Calculated properties

With r²SCAN's bands fitted to HSE06's (with spin-orbit coupling), we obtain for Ag2CdGeSe4 (I-4) (temperature: 600, bands: hse06, carriers: electrons, doping: 19) a HSE06+SOC band gap of the bands used of 1.08 eV.
With r²SCAN's bands fitted to HSE06's (with spin-orbit coupling), we obtain for RbBiO2 (C2/c) a HSE06+SOC band gap of the bands used of 2.91 eV.
Calculations on MgBeSn2As4 (I-4) with r²SCAN's bands fitted to HSE06's (with spin-orbit coupling) yield a HSE06+SOC band gap of the bands used of 1.20 eV.
Calculations on ZnInAsS (R3m) with r²SCAN's bands fitted to HSE06's (with spin-orbit coupling) yield a HSE06+SOC band gap of the bands used of 0.83 eV.
Calculations on Zn2Ni3O8 (C2/m) with r²SCAN's bands fitted to HSE06's (with spin-orbit coupling) yield a HSE06+SOC band gap of the bands used of 2.32 eV.
With r²SCAN's bands fitted to HSE06's (with spin-orbit coupling), we obtain for ordered ZnTe0.25S0.75 (Pmn21) a HSE06+SOC band gap of the bands used of 2.82 eV.
With r²SCAN's bands fitted to HSE06's (with spin-orbit coupling), we obtain for NaNiIO6 (P312) a HSE06+SOC band gap of the bands used of 3.19 eV.
With r²SCAN's bands fitted to HSE06's (with spin-orbit coupling), we obtain for kesterite-type Cu2ZnSiTe4 a HSE06+SOC band gap of the bands used of 1.27 eV.
With r²SCAN's bands fitted to HSE06's (with spin-orbit coupling), we obtain for ordered Mg0.2Zn0.8Te (P3m1) a HSE06+SOC band gap of the bands used of 1.99 eV.
Calculations on 3R-ZrCl2 with r²SCAN's bands fitted to HSE06's (with spin-orbit coupling) yield a HSE06+SOC band gap of the bands used of 1.35 eV.
Calculations on K3P (P63/mmc) with r²SCAN's bands fitted to HSE06's (with spin-orbit coupling) yield a HSE06+SOC band gap of the bands used of 0.99 eV.
With r²SCAN's bands fitted to HSE06's (with spin-orbit coupling), we obtain for ZnGa2GeN4 (I-42m) a HSE06+SOC band gap of the bands used of 2.99 eV.
Calculations on Ba2AgScO4 (P4/mmm) with r²SCAN's bands fitted to HSE06's (with spin-orbit coupling) yield a HSE06+SOC band gap of the bands used of 3.16 eV.
With r²SCAN's bands fitted to HSE06's (with spin-orbit coupling), we obtain for defect chalcopyrite CdIn2Se4 (I-4) a HSE06+SOC band gap of the bands used of 1.76 eV.
Calculations on Sc2GeTe4 (R-3m) (temperature: 600, bands: hse06, carriers: holes, doping: 19) with r²SCAN's bands fitted to HSE06's (with spin-orbit coupling) yield a HSE06+SOC band gap of the bands used of 1.10 eV.
With r²SCAN's bands fitted to HSE06's (with spin-orbit coupling), we obtain for In4Se3 (Pnnm) (temperature: 600, bands: hse06, carriers: electrons, doping: 19) a HSE06+SOC band gap of the bands used of 0.59 eV.